Calculated properties

N12 gives IrCu₃ (space group C2/m, no. 12) ((001) plane strained biaxially by +1%) a computed Eg of 0.0 eV.
rVV10 predicts that C₄H₄I₂HgN₂ (space group C2/c, no. 15) (remark: doubtful) has a directional harmonic mean hole mass ⟨1/mh*⟩⁻¹ of 0.728 m₀.
PET-OMat-S (machine-learned potential) predicts that L12 Ni₃Al (uniaxial ε_[111] = +1.6%, ε⊥ = 0) has an energy relative to the unstrained structure of 3.051 meV per atom and a tension-positive uniaxial stress of 5.322 GPa.
MACE-MPA-0 (machine-learned potential) gives Ni3Co4Pt3 (space group P3m1) a V/N of 13 Å^3/atom.
r2SCAN+D3(BJ) predicts that COTe (space group R3m, no. 160) (+1% axial strain in the [11-20] direction) (remark: doubtful) has a directional harmonic mean hole mass ⟨1/mh*⟩⁻¹ of 1.529 m₀.
rVV10 predicts that C₄H₄Cl₂ (space group P-1, no. 2) (3 GPa) has a me* of 0.87 m₀.
PET-OMat-S (machine-learned potential) gives CoCN₂ (space group P6₃/mmc, no. 194) a C44 of 37.05 GPa, an isotropic Poisson ratio (VRH) of 0.338, a longitudinal acoustic velocity (polycrystalline average) of 7.156 km s⁻¹, a transverse elastic wave velocity in the polycrystal of 3.542 km s⁻¹ and a Debye temperature derived from elastic moduli of 567.2 K.
DFT (r2SCAN) predicts that MoRh₄Cu (space group I422, no. 97) has a reflectance (589 nm) of 62.04 % and an optical extinction coefficient at a wavelength of 193 nm of 2.388.